Simulation summary

* elpasolite Rb2NaScF6: r2SCAN0 computed minimum direct band gap 10.76 eV, density 3.77 g/cm^3, energy relative to the most stable decomposition products -43 meV per atom
* GaCrS2 in R-3m: GGA-PBE computed band gap 0.00 eV
* LiLuO2 in I41/amd: a fit to the RPA's screening (on r2SCAN's bands) screening parameter 1.41 Å⁻¹
* Zr2AgIn in I4/mmm: r²SCAN (remark: the magnetic order is undecided) net magnetization 0.00 Bohr magnetons per atom
* ZrMnSi in Pnma: r²SCAN largest site-resolved magnetic moment 3.23 μ_B, magnetisation μ0M 0.00 T, abs((N_↑ − N_↓)/(N_↑ + N_↓)) at EF 0.0 %, energy by which FM order is favored over the best competing order -71 meV per magnetic atom
* YScSe3 in Pnma: r2SCAN+rVV10 formation enthalpy -2.03 eV per atom
* monazite-type CaSO4 in P2_1/c: r²SCAN energy relative to the most stable decomposition products 28 meV per atom, energy of cohesion 5.10 eV per atom; vs measured: CaSO4 (Cmcm): cohesive energy 2887.8 kJ/mol (298 K, enthalpy of atomisation at 298.15 K)
* K2Si2O5 in Cccm: r²SCAN density 2.39 g/cm^3, energy relative to the most stable decomposition products 40 meV per atom, energy of cohesion 5.50 eV per atom; vs measured: K2Si2O5 (orthorhombic): density 2.46 g/cm³